* SrLaPd4As4 (C2/m), (010) surface, 8.6 Å film: DFT-PBE (remark: doubtful: it includes the strain energy of another functional's geometry) surface energy per unit area 0.9 J m⁻²
* Sn2Pb2Ga (P2/c), (100) face, 6.1 Å thin film: DFT (LDA) (remark: doubtful: it includes the strain energy of another functional's geometry) surface energy per unit area 0.5 J m⁻²
* Pb7La3 (Cmmm), (100) face, 7.1 Å thin film: DFT-PBEsol surface energy per unit area 0.8 J m⁻²
* PdTiSi2 (Pmc2_1), (010) face, 9.5 Å thin film: DFT-PBE (remark: doubtful: it includes the strain energy of another functional's geometry) surface energy per unit area 1.3 J m⁻²
* Hf2MgO5 (Cmcm), (010) face, 10.4 Å thin film: DFT-r2SCAN (remark: doubtful: it includes the strain energy of another functional's geometry) surface energy per unit area 1.9 J m⁻²
* NiTaSi2 (Pmn2_1), (100) face, 6.1 Å thin film: DFT-r2SCAN (remark: doubtful: it includes the strain energy of another functional's geometry) surface energy per unit area 1.3 J m⁻²
* Cd2Au3 (C2/m), (001) face, 9.5 Å thin film: DFT-PBEsol surface energy per unit area 1.0 J m⁻²
* In3NAs2 (P3m1), (11-20) surface, 4.0 Å film: DFT (LDA) surface energy per unit area 0.4 J m⁻²
* alpha-quartz silicon(IV) oxide, (0001) face, 9.2 Å thin film: PET-OMat-S (machine-learned potential) surface energy per unit area 2.2 J m⁻²; vs observed: SiO2 (quartz, P3121): mean surface energy = 0.78 J/m² (powder)
* Ta2As3P (Cm), (010) face, 8.3 Å thin film: DFT-PBEsol surface energy per unit area 2.0 J m⁻²
* E-phase NiTiSi, (001) face, 3.5 Å thin film: DFT-PBE surface energy per unit area 2.3 J m⁻²
* hexagonal close-packed nickel, (0001) face, 10.2 Å thin film: PET-OMat-S (machine-learned potential) surface energy per unit area 2.0 J m⁻²; vs observed: Ni (Fm-3m): mean surface energy = 2.28 J/m² (solid-vapor surface)
* CuAl2 (P-3m1), (10-10) face, 10.0 Å thin film: DFT-PBE surface energy per unit area 1.1 J m⁻²
* InP (indium monophosphide), (110) face, 4.2 Å thin film: DFT-PBE surface energy per unit area 0.5 J m⁻²; vs observed: surface energy = 0.86 J/m² (single crystal, (110) face, indentation bend fracture)
* CuPt-ordered Ga2PAs, (11-20) face, 7.8 Å thin film: DFT-PBEsol (remark: doubtful: it includes the strain energy of another functional's geometry) surface energy per unit area 0.7 J m⁻²
* delafossite CoPdO2, (11-20) face, 5.7 Å thin film: DFT-PBE surface energy per unit area 1.5 J m⁻²
* PtHfGe2 (Pmn2_1), (100) face, 3.8 Å thin film: DFT-PBEsol surface energy per unit area 1.4 J m⁻²
* Cu3Au-type Pt3Ti, (111) face, 13.5 Å thin film: PET-OMAD-S (machine-learned potential) surface energy per unit area 1.8 J m⁻²
* MnBi (manganese bismuthide) (P6_3/mmc), (10-10) face, 11.2 Å thin film: WC surface energy per unit area 0.9 J m⁻²
* NaCl-type rubidium hydride, (110) face, 10.5 Å thin film: LDA (VWN) (remark: doubtful: it includes the strain energy of another functional's geometry) surface energy per unit area 0.3 J m⁻²
* cubic palladium diselenide, (010) face, 12.5 Å thin film: optB86b-vdW (remark: doubtful: it includes the strain energy of another functional's geometry) surface energy per unit area 0.5 J m⁻²
* Al2In3As2Sb3 (Imm2), (100) face, 6.7 Å thin film: rev-vdW-DF2 (remark: doubtful: it includes the strain energy of another functional's geometry) surface energy per unit area 0.6 J m⁻²
* wurtzite cadmium monosulfide (P6_3mc), (10-10) face, 3.6 Å thin film: PBE+D3(BJ) surface energy per unit area 0.5 J m⁻²
* FeB-type TiSi (Pnma), (100) surface, 9.7 Å film: DFT (LDA) surface energy per unit area 2.8 J m⁻²